First-principles data

Ti4NbW3Cu4 (space group Pmm2) was studied in DFT-HSE06, where its density of states within about 0.4 eV of the Fermi level equals 0.515 states/eV per atom.

Within DFT-r2SCAN, IrRh5Al8 (space group P2/m) (ε_biax = -1.5% in the (001) plane) is found to have a density of states within about 0.4 eV of the Fermi level of 0.394 states/eV per atom and a mean in-plane stress, positive in tension of -4.854 GPa.

Pt10AlGaAs2 (space group I4/mmm) (lattice fixed to that of Ni10AlGaAs2) was studied in BEEF-vdW, where its density of states within about 0.4 eV of the Fermi level equals 0.132 states/eV per atom.

Within DFT (LDA), Ti2NbCo4Ge4 (space group Immm) (+1.5% biaxial strain in the (010) plane) is found to have a density of states within about 0.4 eV of the Fermi level of 0.807 states/eV per atom.

Ag3Rh3Ir6Al4 (space group Cm) (lattice fixed to that of Ag3Rh3Co6Al4) was studied in DFT-PBEsol, where its density of states within about 0.4 eV of the Fermi level equals 0.769 states/eV per atom.

Co6Cu3AlIn2 (space group C2/m) was studied in DFT-HSE06, where its density of states within about 0.4 eV of the Fermi level equals 0.253 states/eV per atom, its spin polarisation near the Fermi level equals 0.09 % and its largest spin moment on one atom equals 1.803 μB.

Pd2AlGe (space group P2_1/c) (lattice fixed to that of Pd2AlSn) was studied in DFT-HSE06, where its density of states within about 0.4 eV of the Fermi level equals 0.259 states/eV per atom.

Within SCAN, BaPt4O8 (space group R-3m) (remark: doubtful: a missing or small moment may come from starting with too little spin, or none) is found to have a density of states within about 0.4 eV of the Fermi level of 0.635 states/eV per atom.

Within HISS, Hf5TiRh8In2 (space group P2/m) (ε_biax = -1.2% in the (100) plane) is found to have a density of states within about 0.4 eV of the Fermi level of 0.458 states/eV per atom.

Within HSE12, Ti2NiF9 (space group P-3m1) is found to have a density of states within about 0.4 eV of the Fermi level of 0.113 states/eV per atom, a spin polarisation near the Fermi level of 100 % and a largest spin moment on one atom of 1.833 μB.

TaTiSi4 (space group P2/c) (ε_biax = +1.5% in the (100) plane) was studied in DFT-r2SCAN, where its density of states within about 0.4 eV of the Fermi level equals 0.285 states/eV per atom, its energy relative to the unstrained cell equals 7.207 meV/atom and its mean in-plane stress, positive in tension equals 5.232 GPa.

WPt2Cd (space group P4/mmm) was studied in DFT-r2SCAN, where its density of states within about 0.4 eV of the Fermi level equals 0.473 states/eV per atom.

Within DFT-HSE06, Si5Ge6C (space group Pm) (at 3 GPa) is found to have a density of states within about 0.4 eV of the Fermi level of 0.031 states/eV per atom.

HfMoZr4N6 (space group Pm) (+1.2% axial strain in the [001] direction) was studied in HLE17, where its density of states within about 0.4 eV of the Fermi level equals 0.358 states/eV per atom.

Fe3Pt12Al (space group P4/mmm) (+0.75% biaxial strain in the (001) plane) was studied in DFT-HSE06, where its density of states within about 0.4 eV of the Fermi level equals 0.415 states/eV per atom, its spin polarisation near the Fermi level equals -6.07 % and its largest spin moment on one atom equals 3.902 μB.

Fe6AlSnC2 (space group I4/mmm) was studied in DFT-r2SCAN, where its density of states within about 0.4 eV of the Fermi level equals 0.676 states/eV per atom, its spin polarisation near the Fermi level equals -46.60 % and its largest spin moment on one atom equals 2.035 μB.

Sn3Ge2Si7 (space group Cm) (+1.2% axial strain in the [001] direction) was studied in DFT-r2SCAN, where its density of states within about 0.4 eV of the Fermi level equals 0.087 states/eV per atom, its energy relative to the unstrained cell equals 1.016 meV/atom and its uniaxial stress, positive in tension equals 1.139 GPa.

Nb2MoAl7Co (space group Cm) was studied in DFT-HSE06, where its density of states within about 0.4 eV of the Fermi level equals 0.271 states/eV per atom.

Within DFT-r2SCAN, Ru3Ir (space group P3m1) (under biaxial strain of -3.6% in the (0001) plane, other dimensions fixed) is found to have a density of states within about 0.4 eV of the Fermi level of 0.736 states/eV per atom, an energy relative to the unstrained cell of 107.1 meV/atom and a mean in-plane stress, positive in tension of -38.46 GPa.

Mg3IrO6 (space group R-3) (ε_biax = +2% in the (0001) plane) was studied in OFR2, where its density of states within about 0.4 eV of the Fermi level equals 0.625 states/eV per atom.

Within DFT-r2SCAN, Zn7S5Se2 (space group C2/m) is found to have a density of states within about 0.4 eV of the Fermi level of 0.112 states/eV per atom.

Ti3W3Al2C4 (space group P3m1) (+0.8% axial strain in the [0001] direction) was studied in DFT-r2SCAN, where its density of states within about 0.4 eV of the Fermi level equals 0.375 states/eV per atom, its energy relative to the unstrained cell equals 0.762 meV/atom and its uniaxial stress, positive in tension equals 2.559 GPa.

HfCoSi (space group Pnma) (sheared by +3.6% between the [001] and [100] axes) was studied in DFT-r2SCAN, where its density of states within about 0.4 eV of the Fermi level equals 0.641 states/eV per atom, its energy relative to the unstrained cell equals 7.319 meV/atom and its shear stress equals 4.509 GPa.

Within rev-vdW-DF2, Mo3NbSe8 (space group P-6m2) is found to have a density of states within about 0.4 eV of the Fermi level of 0.248 states/eV per atom.

Co2Ni3Pt5Cu6 (space group P1) (ordered, space group P1, 41% unlike pairs) was studied in DFT-HSE06, where its density of states within about 0.4 eV of the Fermi level equals 0.320 states/eV per atom, its spin polarisation near the Fermi level equals -12.43 % and its largest spin moment on one atom equals 2.413 μB.

MnPb4 (space group Fmmm) was studied in DFT-PBEsol (remark: not the ground state), where its density of states within about 0.4 eV of the Fermi level equals 0.657 states/eV per atom and its largest spin moment on one atom equals 3.284 μB.

Within rev-vdW-DF2, Ba3Sr2CaPd3Ag3 (space group C2) is found to have a density of states within about 0.4 eV of the Fermi level of 0.507 states/eV per atom.

Within DFT-PBEsol, Ba2FeF6 (space group I4/mmm) (ferromagnetic order) is found to have a density of states within about 0.4 eV of the Fermi level of 0.369 states/eV per atom, a spin polarisation near the Fermi level of -100 % and a largest spin moment on one atom of 3.527 μB. Experiment gives Ba2FeF6 (I4/mmm) an ordered moment of 3.46 μB (for Fe, 4.2 K).

SnPt3Te8 (space group P2/m) (under biaxial strain of -4.5% in the (010) plane, other dimensions fixed) was studied in TASK, where its density of states within about 0.4 eV of the Fermi level equals 0.295 states/eV per atom.

Nb3Ru5Co4 (space group Pmmm) was studied in r²SCAN+rVV10, where its density of states within about 0.4 eV of the Fermi level equals 0.971 states/eV per atom.

Within DFT-PBEsol, Ge5S7 (space group C2/m) (remark: doubtful) is found to have a density of states within about 0.4 eV of the Fermi level of 0.262 states/eV per atom.

Within rev-vdW-DF2, Ni2Se3S (space group C2/m) (ordered, space group C2/m, 42% unlike pairs) is found to have a density of states within about 0.4 eV of the Fermi level of 0.508 states/eV per atom.